DFT results

The (110) surface of NiBi2 (space group Pa-3) (4.6 Å film) was studied in GGA-PBEsol, where its vacuum work function equals 4.12 eV.

Within PET-OMat-S (machine-learned potential), monoclinic Al4Ga4N7O (space group No. 8) (close dopant pair) is found to have a pair interaction energy E_int (negative values indicate attraction) of 1.868 eV.

Within DD-RSH-CAM, tetragonal H5MgRb3 (space group No. 140) is found to have a theoretical widest gap in the density of states around EF of 5.795 eV and a theoretical ε(lowest unoccupied) − ε(highest occupied) of 5.795 eV.

Re replacing Sc (Re_Sc) in trigonal CSc2 (space group No. 164) (1 in every 18 substituted) was studied in vdW-DF2, where its density of states N(E) averaged over approximately EF ± 0.4 eV equals 0.946 states/eV per atom.

A (001) slab of monoclinic Br2I4Rb2Tc (space group No. 12) (12.6 Å thick layer) was studied in LDA, where its density of states N(E) averaged over approximately EF ± 0.2 eV equals 1.348 states/eV per atom.

Within rev-vdW-DF2, LaPd2GaGe (space group P4/nmm) is found to have a density of states N(E) averaged over approximately EF ± 0.2 eV of 0.638 states/eV per atom.

In substituting for Sn (5-fold site) in SrRh2Sn2 (space group Cmme) (1 in 12) was studied in N12, where its density of states N(E) averaged over approximately EF ± 0.4 eV equals 0.563 states/eV per atom.

Within r²SCAN, the (110) surface of Sr4O3F2 (space group C2/m) (10.2 Å film) is found to have an electron affinity (EA) of 1.22 eV.